{"formula": "S20Ti17", "sg": "R3m", "xc": "r2SCAN", "shear modulus [GPa]": 72, "Young's modulus [GPa]": 174}
{"formula": "Co3Ge4Ni", "sg": "Pm", "xc": "r2SCAN", "net moment [μB/atom]": 0.1}
{"formula": "magnesium metavanadate", "sg": "C2/m", "xc": "r2SCAN", "electronic permittivity by r2SCAN": 3.89}
{"formula": "CsK2Mg3F9", "sg": "Cmcm", "xc": "HSE06", "theoretical band gap [eV]": 8.5}
{"formula": "In2RbSe6Y3", "sg": "P-1", "xc": "DD-r²SCANH with spin-orbit coupling", "excess of the least direct gap over the band gap by DD-r2SCANH [eV]": 0.40}
{"formula": "O6RaSr2", "sg": "P-1", "xc": "r2SCAN", "bulk modulus [GPa]": 78}
{"formula": "BeS2Zn", "sg": "Cm", "xc": "HSE06", "complexity factor of the holes in HSE06": 1.9, "hole mass in HSE06, in the lightest direction [mₑ]": 0.28, "hole mass in HSE06, in the heaviest direction [mₑ]": 4.38, "least vertical distance from the holes' band to the next, near its edge, in HSE06 [eV]": 0.09, "assured complexity factor of the holes in HSE06": 1.9, "assured density-of-states mass of the holes in HSE06 [mₑ]": 0.91}
{"formula": "GaSeI", "sg": "Pca21", "xc": "r²SCAN+rVV10", "energy of formation [eV/atom]": -0.6}
{"formula": "NiPtSn (0001)", "sg": "P63/mmc", "xc": "r2SCAN", "adsorption energy of whole H2S in r2SCAN [eV]": -0.44}
{"formula": "NiAl3V4O16", "sg": "P1", "xc": "r²SCAN+U", "density [g/cm³]": 3.50, "energy above competing phases [meV/atom]": 40}
{"formula": "Pb15NiS32", "sg": "I4", "xc": "HSE06", "energy of formation [eV/atom]": -0.3}
{"formula": "AuN2Re", "sg": "R-3m", "xc": "r2SCAN", "energy of formation [eV/atom]": 0.2}